Compound	Space group	Method	Elongation of the Wulff polyhedron	ECS flatness	Area fraction of the dominant facet family in the Wulff shape [%]	Mean specific surface energy of the Wulff polyhedron [J/m^2]	Formation energy of a 5 nm nanoparticle [eV/atom]	Wadell sphericity of the Wulff polyhedron
Nd5AlTe4	I4/m	r2SCAN+rVV10	1.02	1	49	0.67	-1.271	0.84
Sc3SiN2	P6_3/mmc	r2SCAN meta-GGA	1.64	1	56	1.64	-1.458	0.91
FeCo5	Cmmm	r2SCAN meta-GGA	1.08	1	36	2.61	0.210	0.96
Mg2Ir5BeB2	P4/mbm	r2SCAN meta-GGA	1.06	1	28	2.262	-0.339	0.95